DFT results

LDA predicts that the point defect Au$_{Ag}$ in Ag1 Cu2 In2 Ni1 in P3m1 (1 of 6 replaced) (remark: doubtful: it includes the strain energy of another functional's geometry) has a ΔE$_{sub}$ of -0.35 eV.